First-principles data

Calculations on an F atom (bonded to C, and to Al of the surface) of intact adsorbed octafluorocyclobutane on clean AlN(10-10) slab (surface coverage 1.08 nm⁻²) with r2SCAN+rVV10 yield a bond distance R(F–C) of 1.38 Å, a d(F–Al_surf) of 2.15 Å and a perpendicular height above the outermost heavy atom of the adsorbate-free substrate of 1.9 Å.